According to r2SCAN, the Σ9 (221) symmetric tilt grain boundary about the [1-10] axis in CsCl-type NiAl with W in place of Al (1.35 at/nm² of solute) (remark: a lower structure may exist) has a shortest W–Ni interatomic distance of 2.46 angstrom, a shortest W–Al interatomic distance of 2.67 angstrom, a QTAIM (Bader) atomic charge of the W solute of 0.03 e and an extra boundary-normal displacement of the grains compared with the clean boundary (positive = expansion) of -0.01 angstrom.